| Compound | Symmetry | System | Functional | Computed band gap [eV] |
|---|---|---|---|---|
| tetragonal Ba₂CuO₆U | I4/m | - | hybrid DFT (HSE06) | 3.09 |
| orthorhombic Al₃Ru₃TaTi | Pmm2 | - | hybrid DFT (HSE06) | 0.00 |
| Cd3CaO4 | Cmmm | +0.5% biaxial strain in the (001) plane | DFT-PBEsol | 0.17 |
| K2CdSnI6 | R3 | +2% biaxial strain in the (0001) plane | r2SCANh | 2.01 |
| cubic Ba₂O₆TiW | Fm3̄m | - | r2SCAN+rVV10 | 0.00 |
| trigonal BeSe₂TeZn₂ | P3m1 | - | WC | 1.29 |
| orthorhombic Co₃HgZn₂Zr₃ | Ama2 | Pm order with 67% unlike pairs | hybrid DFT (HSE06) | 0.00 |
| trigonal C₆Nb₃Si₂W | P3m1 | - | DFT-PBEsol | 0.00 |
| orthorhombic AgCu₂GaS₄ | Pmn2₁ | - | hybrid DFT (HSE06) | 0.00 |
| GaAl5P4As2 | Cm | +2% biaxial strain in the (001) plane | DFT (r2SCAN) | 1.75 |
| trigonal Al₅As₄InP₂ | P3m1 | at 1 GPa | MS1 | 1.02 |
| rhombohedral Sb₄Te₃ | R3̄m | -1.5% uniaxial strain along [11-20] | DFT (r2SCAN) | 0.00 |